Simulation summary

r²SCAN+U run on FeGeO3 in P-1, temperature: 300 finished: 4-phonon to total scattering rate ratio τ_4ph⁻¹/τ_tot⁻¹ for heat-carrying modes (phonon BTE, r2SCAN+U, 300 K) = 5.7 %, phonon mean free path at 50% cumulative lattice thermal conductivity at 300 K (BTE, r2SCAN+U) = 27.8 nm
r²SCAN+U run on BaCo2MnO6 in R-3, temperature: 300 finished: 4-phonon to total scattering rate ratio τ_4ph⁻¹/τ_tot⁻¹ for heat-carrying modes (phonon BTE, r2SCAN+U, 300 K) = 4.3 %, phonon mean free path at 50% cumulative lattice thermal conductivity at 300 K (BTE, r2SCAN+U) = 34.7 nm
r²SCAN+U run on Y4Ni3ZrO14 in R-3m, temperature: 300 finished: 4-phonon to total scattering rate ratio τ_4ph⁻¹/τ_tot⁻¹ for heat-carrying modes (phonon BTE, r2SCAN+U, 300 K) = 17.0 %, phonon mean free path at 50% cumulative lattice thermal conductivity at 300 K (BTE, r2SCAN+U) = 24.6 nm
r²SCAN+U run on RbTlCr2V6O16 in P1, temperature: 300 finished: 4-phonon to total scattering rate ratio τ_4ph⁻¹/τ_tot⁻¹ for heat-carrying modes (phonon BTE, r2SCAN+U, 300 K) = 7.9 %, phonon mean free path at 50% cumulative lattice thermal conductivity at 300 K (BTE, r2SCAN+U) = 4.4 nm
r²SCAN+U run on CuBeO2 in P42/mmc, temperature: 300 finished: 4-phonon to total scattering rate ratio τ_4ph⁻¹/τ_tot⁻¹ for heat-carrying modes (phonon BTE, r2SCAN+U, 300 K) = 3.7 %, phonon mean free path at 50% cumulative lattice thermal conductivity at 300 K (BTE, r2SCAN+U) = 66.5 nm
r²SCAN+U run on ZnMn3Al8O16 in P-4m2, temperature: 300 finished: 4-phonon to total scattering rate ratio τ_4ph⁻¹/τ_tot⁻¹ for heat-carrying modes (phonon BTE, r2SCAN+U, 300 K) = 2.4 %, phonon mean free path at 50% cumulative lattice thermal conductivity at 300 K (BTE, r2SCAN+U) = 67.9 nm
r²SCAN+U run on Na2PbNiO4 in P4122, temperature: 300 finished: 4-phonon to total scattering rate ratio τ_4ph⁻¹/τ_tot⁻¹ for heat-carrying modes (phonon BTE, r2SCAN+U, 300 K) = 3.5 %, phonon mean free path at 50% cumulative lattice thermal conductivity at 300 K (BTE, r2SCAN+U) = 75.5 nm
r²SCAN+U run on NiTiGe2O7 in P1, temperature: 300 finished: 4-phonon to total scattering rate ratio τ_4ph⁻¹/τ_tot⁻¹ for heat-carrying modes (phonon BTE, r2SCAN+U, 300 K) = 12.0 %, phonon mean free path at 50% cumulative lattice thermal conductivity at 300 K (BTE, r2SCAN+U) = 34.0 nm